- Ti2O3 in R-3c, (0001) surface, 4.6 Å film: LDA E_surf 1.6 J m-2
- Sn2Ge4Se3Te3 in Cm, (010) surface, 18.8 Å film: PBE (remark: doubtful: it includes the strain energy of another functional's geometry) E_surf 0.2 J m-2
- Ca6AuMg in #12, (100)-oriented surface, 5.9 Å slab: SevenNet-l3i5 (machine-learned potential) E_surf 0.3 J m-2
- ScNbC2 in #166, (11-20)-oriented surface, 9.5 Å slab: PET-OMAD-S (machine-learned potential) E_surf 3.1 J m-2
- rutile-type SiO2, (001)-oriented surface, 6.7 Å slab: LDA E_surf 3.5 J m-2 [observed: SiO2 (amorphous): mean surface energy = 0.259 J/m² (296 K, surface enthalpy, dried precipitated silica gel, heat of solution calorimetry)]
- NbW in #65, (100)-oriented surface, 8.0 Å slab: PBEsol E_surf 3.5 J m-2
- FePd in #166, (11-20)-oriented surface, 8.0 Å slab: PET-OMat-S (machine-learned potential) E_surf 1.7 J m-2
- face-centered cubic Li, (001)-oriented surface, 8.6 Å slab: PET-OMat-S (machine-learned potential) E_surf 0.4 J m-2
- InTiAs2 in #156, (11-20)-oriented surface, 4.2 Å slab: PBEsol (remark: doubtful: it includes the strain energy of another functional's geometry) E_surf 0.5 J m-2
- PtNiGeSi in #31, (100)-oriented surface, 8.7 Å slab: PBE (remark: doubtful: it includes the strain energy of another functional's geometry) E_surf 1.4 J m-2
- Nb2WVO8 in Cmm2, (010) surface, 6.8 Å film: PET-OMat-S (machine-learned potential) (remark: not the ground state) E_surf 0.5 J m-2
- bcc In, (110)-oriented surface, 13.4 Å slab: PBE E_surf 0.3 J m-2 [observed: In (I4/mmm): mean surface energy = 0.63 J/m² (generally measured just below melting point)]